Simulation summary

crystal; system; functional; remark; coordination number of O
an extra O atom in amorphous WN; mean over cells, at the most stable site; r²SCAN; "a most stable site has a host atom moved to another place, and a lower one may have been missed; a learned potential made the glass"; 3.3